Computed values

At the r²SCAN+rVV10 with HSE06 band edges level, the fcc Au(111)/scheelite-type SrZnF4(101) interface (remark: this method failed a lab check: a barrier's change between two metals on one substrate) shows a ΦBn of 3.61 eV and a ΦBp of 4.04 eV. According to r²SCAN+rVV10 with HSE06 band edges, P63/mmc V2GaC(0001) on F-43m ZnS(110), fit 3 (remark: this method failed a lab check: a barrier's change between two metals on one substrate) has a ΦBn of 0.794 eV and a ΦBp of 2.61 eV. At the r²SCAN+rVV10 with HSE06 band edges level, Fe(110) on TiO2-ended SrTiO3(001) (cubic perovskite structure) shows a ΦBn of 0.288 eV. According to r²SCAN+rVV10 with HSE06 band edges, the fcc Cu(100)/cubic Ge(100) interface (remark: this method failed a lab check: a barrier's change between two metals on one substrate) has a ΦBn of 0.632 eV and a ΦBp of 0.0394 eV. In experiments on Cu on Ge, the Schottky barrier for electrons is 0.48 eV (300 K, n-type). According to r²SCAN+rVV10 with HSE06 band edges, I4/mmm TiAl3(001) on F-43m InP(100) (remark: this method failed a lab check: a barrier's change between two metals on one substrate) has a ΦBn of 0.733 eV and a ΦBp of 0.649 eV. At the r²SCAN+rVV10 with HSE06 band edges level, the ML PtTe2/RhTe2 interface (remark: this method failed a lab check: a barrier's change between two contacts, against spectra) shows a ΦBn of 0.830 eV and a ΦBp of -0.179 eV. At the r²SCAN+rVV10 with HSE06 band edges level, the hexagonal LaCu2(10-10)/trirutile ZnSb2O6(101) interface (remark: this method failed a lab check: a barrier's change between two metals on one substrate) shows a ΦBn of -0.813 eV and a ΦBp of 3.63 eV. According to r²SCAN+rVV10 with HSE06 band edges, Au(111) on TeO2(101) (paratellurite structure) has a ΦBn of 1.82 eV. According to r²SCAN+rVV10 with HSE06 band edges, the cubic HfRu(111)/rhombohedral CdCl2(0001) interface (remark: this method failed a lab check: a barrier's change between two metals on one substrate) has a ΦBn of 0.476 eV and a ΦBp of 4.39 eV. At the r²SCAN+rVV10 with HSE06 band edges level, Fm-3m TaN(100) on Pnma AlO2H(100) (remark: this method failed a lab check: a barrier's change between two metals on one substrate) shows a ΦBn of 2.53 eV and a ΦBp of 5.32 eV. According to r²SCAN+rVV10 with HSE06 band edges, the orthorhombic CrB(111)/orthorhombic AlGaN2(010) [wurtzite (10-10)] interface (remark: this method failed a lab check: a barrier's change between two metals on one substrate) has a ΦBn of 1.81 eV and a ΦBp of 2.58 eV. At the r²SCAN+rVV10 with HSE06 band edges level, the CaF2(110)–Sc(0001) interface shows a ΦBn of 2.00 eV. According to r²SCAN+rVV10 with HSE06 band edges, the cubic YB6(110)/rock-salt MgO(100) interface (remark: this method failed a lab check: a barrier's change between two metals on one substrate) has a ΦBn of 2.22 eV and a ΦBp of 4.47 eV. According to r²SCAN+rVV10 with HSE06 band edges, the orthorhombic PtGe(001)/trigonal MgCl2(0001) interface (remark: this method failed a lab check: a barrier's change between two metals on one substrate) has a ΦBn of 2.55 eV and a ΦBp of 4.45 eV. According to r²SCAN with HSE06 band edges, a Ti2AlC/CdSe(0001) Schottky contact (remark: this method failed a lab check: a barrier's change between two contacts on one III–V crystal; this method failed a lab check: a barrier's change between two nitrides or other such compounds on Si or Ge) has a ΦBn of -0.627 eV and a ΦBp of 2.04 eV. At the r²SCAN+rVV10 with HSE06 band edges level, Fm-3m Ir(111) on P3221 SiO2(10-11), fit 3 (remark: this method failed a lab check: a barrier's change between two metals on one substrate) shows a ΦBn of 4.07 eV and a ΦBp of 3.79 eV. According to r²SCAN+rVV10 with HSE06 band edges, R-3m PdCoO2(0001) on P63mc AlN(11-20) (remark: this method failed a lab check: a barrier's change between two metals on one substrate) has a ΦBn of 3.65 eV and a ΦBp of 2.00 eV. According to r²SCAN with HSE06 band edges, a Mo/Cd2SeTe(110) Schottky contact (remark: this method failed a lab check: a barrier's change between two contacts on one III–V crystal; this method failed a lab check: a barrier's change between two nitrides or other such compounds on Si or Ge) has a ΦBn of -0.475 eV and a ΦBp of 1.57 eV. According to r²SCAN+rVV10 with HSE06 band edges, the ML WSi2N4/Pt(111) interface (remark: this method failed a lab check: a barrier's change between two contacts, against spectra) has a ΦBn of 2.01 eV and a ΦBp of 0.681 eV. According to r²SCAN+rVV10 with HSE06 band edges, the ThO2(110)–Cr(110) interface has a ΦBn of 1.84 eV. At the r²SCAN+rVV10 with HSE06 band edges level, the cubic VN(100)/tetragonal BaTiO3(100) interface (remark: this method failed a lab check: a barrier's change between two metals on one substrate) shows a ΦBn of 0.166 eV and a ΦBp of 3.12 eV. According to r²SCAN+rVV10 with HSE06 band edges, the cubic LuMg(100)/cubic CaSe(100) interface (remark: this method failed a lab check: a barrier's change between two metals on one substrate) has a ΦBn of 0.106 eV and a ΦBp of 2.74 eV. According to r²SCAN+rVV10 with HSE06 band edges, the Sr2TiO4(001)–Pd(001) interface has a ΦBn of 1.29 eV. According to r²SCAN+rVV10 with HSE06 band edges, Mo(110) on MgAl2O4(001) (spinel structure) has a ΦBn of 2.83 eV. At the r²SCAN+rVV10 with HSE06 band edges level, P63/mmc Ti(0001) on 6H SiC(10-10) (remark: this method failed a lab check: a barrier's change between two metals on one substrate) shows a ΦBn of 0.979 eV and a ΦBp of 1.94 eV. According to r²SCAN+rVV10 with HSE06 band edges, the hexagonal Ti(0001)/rhombohedral InF3(01-12) interface, lattice match 2 (remark: this method failed a lab check: a barrier's change between two metals on one substrate) has a ΦBn of -0.0115 eV and a ΦBp of 6.45 eV. According to r²SCAN+rVV10 with HSE06 band edges, the hexagonal LaGa2(10-12)/rock-salt LiF(100) interface (remark: this method failed a lab check: a barrier's change between two metals on one substrate) has a ΦBn of 4.47 eV and a ΦBp of 7.38 eV. At the r²SCAN+rVV10 with HSE06 band edges level, monolayer TiS3 on ZrC(100) (remark: this method failed a lab check: a barrier's change between two contacts, against spectra) shows a ΦBn of 0.146 eV and a ΦBp of 0.969 eV. At the r²SCAN+rVV10 with HSE06 band edges level, Fm-3m Ag(100) on Fd-3m ZnAl2O4(100), fit 3 (remark: this method failed a lab check: a barrier's change between two metals on one substrate) shows a ΦBn of 2.82 eV and a ΦBp of 3.22 eV. According to r²SCAN+rVV10 with HSE06 band edges, the hexagonal TaSi2(10-10)/cubic ScF3(110) interface (remark: this method failed a lab check: a barrier's change between two metals on one substrate) has a ΦBn of 1.95 eV and a ΦBp of 6.84 eV. At the r²SCAN+rVV10 with HSE06 band edges level, the α-W(110)/cubic BaF2(111) interface, lattice match 2 (remark: this method failed a lab check: a barrier's change between two metals on one substrate) shows a ΦBn of 3.57 eV and a ΦBp of 5.26 eV. According to r²SCAN+rVV10 with HSE06 band edges, the tetragonal TiSb2(110)/B1 NaI(100) interface, lattice match 2 (remark: this method failed a lab check: a barrier's change between two metals on one substrate) has a ΦBn of 3.26 eV and a ΦBp of 1.20 eV.